- amorphous SiO2 surface with OH at an areal density of 4.1 nm⁻², surface O atom (bonded to Si, and to Ru of the adsorbate; 1.1 Å below the adsorbate-free surface's top heavy atom; one of 2 alike) beside the adsorbed product of the step O-H* + O-Ru(EtCp)* → (O)2Ru* + EtCpH (earlier: Ru(EtCp)(dmpd) binds at O-H and loses dmpd as Hdmpd; dmpd = 2,4-dimethylpentadienyl), θ = 0.69 nm⁻²: r2SCAN+rVV10 (remark: one small patch, and a learned potential made the glass; the surface is metastable, as it has a lower form; the product may have lower forms) O–Si bond length 1.60 Å, bond length between surface O and adsorbate Ru 1.93 Å
- zinc blende GaAs (F-43m), O(As)-Si(Ga) associate, charge state 0, Cs symmetry: r2SCAN O–Si bond length at the defect (64-site supercell, single k-point) 1.621 Å, total magnetic moment (spin contribution) 0 μB